Computed values

LaAgSbF (#129), fixed LaAgAsF cell; r²SCAN; mean nearest-neighbour (NN) spacing: 2.654 angstrom; mean distance d_avg of the 4 nearest atoms from the Sb site: 2.769 angstrom
Fe5Cd (#65); PBEsol (remark: without LO-TO splitting); top zone-centre optical mode: 327 cm⁻¹
Ti3Mn8Al (#156); r²SCAN; electronic DOS in a window of about ±0.4 eV centered on the Fermi energy: 1.066 states/eV per atom
Au4MnSe4 (#121); AM05; V/N: 23 Å^3/atom
MgHgZn2Te4 (#38), ε_biax = +2% in the (010) plane; r²SCAN; V/N: 32 Å^3/atom
SeO4 (#15); HSE06+D3(BJ) (remark: not the ground state); maximum spin magnetic moment on a single atom: 0.544 μ_B
MnNi5Ag6 (#71); PBEsol; bulk modulus B: 153 GPa
Ba2CaSe2F2 (P-4m2); PBEsol; total (electronic + ionic) dielectric constant: 11
IrTe6Cl3 (#167); LDA; V/N: 28 Å^3/atom
ScZr2As (Cmcm); MACE-MPA-0 (machine-learned potential); minimum optical phonon frequency ω_min at the Γ point (imaginary modes negative): 88.14 cm⁻¹
Rb3NbSe2Te2 (Fmm2); PET-OMat-S (machine-learned potential) (remark: without LO-TO splitting); top zone-centre optical mode: 312 cm⁻¹
As4Al2NSb5 (#6), fixed In4Al2NSb5 cell; r²SCAN; mean nearest-neighbour (NN) spacing: 2.502 angstrom; d_avg (As site to first-shell neighbours): 2.474 angstrom